r²SCAN run on SrCa₃Cu₂O₆ (Cm) finished: energy above hull = 11 meV/atom, cohesive energy = 5.12 eV/atom, density = 4.61 g/cm³
r²SCAN run on Au₇In₂Ge₂ (C2/m) finished: colour CIELAB (L*) = 89, colour CIELAB (a*) = -1, colour CIELAB (b*) = 2, colour CIELAB (C*) = 2
r²SCAN run on Y₄MgRu₃ (P4/mmm) finished: electrons per atom (filled shells, Y 4d) = 2.1, band centre from the Fermi level (filled shells, Y 4d) = -1.87 eV, electrons per atom (filled shells, Ru 4d) = 7.5, band centre from the Fermi level (filled shells, Ru 4d) = -1.63 eV
r²SCAN run on HoZnIn (P6₃/mmc) finished: electrons per atom (filled shells, In 5p) = 2.9, band centre from the Fermi level (filled shells, In 5p) = -2.23 eV
r²SCAN run on Nb₅V (C2/m) finished: mean Bader basin volume (Nb) = 18.1 Å³, mean Bader basin volume (V) = 14.2 Å³
r²SCAN run on SrCr₂P₂ (I4/mmm) finished: states at the Fermi level per eV per atom of its element (Sr 4d) = 0.12, states at the Fermi level per eV per atom of its element (Cr 3d) = 0.76, states at the Fermi level per eV per atom of its element (P 3p) = 0.24
r2SCAN+U shifted to the HSE06 gap run on KMnClF₂ (P4/mmm) finished: refractive index at long wavelengths = 1.57, electronic permittivity = 2.48, refractive index at 589 nm = 1.59, birefringence at long wavelengths = 0.069, birefringence at 589 nm = 0.075, Abbe number = 55
r2SCAN+rVV10 run on La₃TiBi₅ (P6₃/mcm) finished: reflectance (450 nm) = 53 %, reflectance (550 nm) = 49 %, reflectance (633 nm) = 51 %, reflectance (650 nm) = 52 %
r²SCAN run on Sc₂RuIn₃ (P6₃/mmc) finished: unscreened plasma energy of free electrons = 2.12 eV, lowest plasmon = 13.57 eV, sunlight absorbed by an opaque piece = 45 %, daylight through a 10 nm film = 23 %, width of hyperbolic range = 0.00 eV, mean interband ε2 from 800 to 2500 nm = 34
r²SCAN run on BaLa₂O₄ (Fd3̄m) finished: bulk over shear modulus = 3.34, longitudinal sound speed = 4.85 km/s, transverse sound speed = 2.24 km/s, mean sound speed = 2.53 km/s, Debye temperature = 274 K, minimum lattice thermal conductivity = 0.69 W/(m K)
r²SCAN run on Mg₄Ag₁₅Al (P4/mmm) finished: width of hyperbolic range = 0.00 eV, mean interband ε2 from 800 to 2500 nm = 9.5
r²SCAN run on Pt₂Ga (Pnma) finished: mean Bader charge (Pt) = -0.48 e, mean Bader charge (Ga) = 0.95 e
r²SCAN run on NbNi2Pt2 (C2/c) finished: reflectance (450 nm) = 61 %, reflectance (550 nm) = 62 %, reflectance (633 nm) = 62 %, reflectance (650 nm) = 62 %
r2SCAN with spin–orbit coupling run on AgAl₅Te₈ (C2) finished: valence split off energy = 0.51 eV, valence spin splitting = 0.00 meV, valence spin splitting coefficient α = 0.11 eV Å, conduction spin splitting = 6 meV, conduction spin splitting coefficient α = 0.41 eV Å
r2SCAN+rVV10 shifted to the HSE06 gap run on Cs₃InSe₃ (C2/m) finished: refractive index at long wavelengths = 2.02, electronic permittivity = 4.10, refractive index at 589 nm = 2.13, birefringence at long wavelengths = 0.091, birefringence at 589 nm = 0.116, Abbe number = 12
r²SCAN run on Y₁₂Ru₆In (Im3̄) finished: magnetisation = 0.045 T, spin polarisation at Fermi level = -17 %
r²SCAN run on ZnNbF₆ (P312) finished: electrons per atom (filled shells, Zn 3d) = 10, band centre from the valence band top (filled shells, Zn 3d) = -6.77 eV, electrons per atom (filled shells, Nb 4d) = 2.5, band centre from the valence band top (filled shells, Nb 4d) = -5.59 eV, electrons per atom (filled shells, F 2p) = 5.6, band centre from the valence band top (filled shells, F 2p) = -6.70 eV
r2SCAN+rVV10 run on C₁₃H₁₄N₄OS (P2₁) finished: distance to the next valence band = 0.00 eV
r2SCAN shifted to the HSE06 gap run on α-lanthanum metaborate finished: onset of direct absorption at 1 per μm = 7.43 eV, calculated onset above band gap = 0.03 eV, onset of direct absorption at 10 per μm = 7.62 eV, direct absorption at 589 nm = 0.00 per μm, efficiency of an ideal solar cell 0.5 μm thick by direct absorption = 0.0 %
r²SCAN run on Ru₂ZnSi₂ (P4/mbm) finished: interband ε2 (3 eV) = 9.0, interband ε2 (5 eV) = 11
r²SCAN run on NbRhPd₂ (I4/mmm) finished: states at the Fermi level per eV per atom of its element (Nb 4d) = 0.44, states at the Fermi level per eV per atom of its element (Rh 4d) = 0.60, states at the Fermi level per eV per atom of its element (Pd 4d) = 0.23
r2SCAN+U run on rutile-type manganous fluoride finished: shear modulus = 29.5 GPa, Young's modulus = 80.2 GPa, Poisson ratio = 0.36, density = 3.89 g/cm³, hydrostatic bulk modulus = 92.6 GPa, universal anisotropy index = 2.6 [experimental value: shear modulus 31.65 GPa (rutile, 300 K, Hill average of single-crystal constants, pulse ultrasonic), Poisson's ratio 0.346 (rutile, 298 K, Hill average from single-crystal elastic constants, ultrasonic pulse), density 3.891 g/cm³ (298 K), bulk modulus 86 GPa]
r²SCAN run on CsRbSiO3 (C2/m) finished: mean Bader charge (Cs) = 0.86 e, mean Bader charge (Rb) = 0.86 e, mean Bader charge (Si) = 3.26 e, mean Bader charge (O) = -1.66 e
r²SCAN run on Zr₃Zn₂ (P4₂/mnm) finished: nearest neighbours (Zn–Zn) = 2.59 Å, nearest neighbours (Zr–Zn) = 2.80 Å